## α-cristobalite SiO2(101) with 4.9 single silanols per nm², reaction O-Hf(NEt2)3* + NH3 → O-Hf(NH2)(NEt2)2* + HNEt2 (co-reactant's ligand exchange; following O-H* + Hf(NEt2)4 → O-Hf(NEt2)3* + HNEt2; the grafted Hf is bonded to one O and one OH of the surface), 1.63 nm² cell
r²SCAN+rVV10 results
length of the new Hf-N bond in the product: 2.02 Å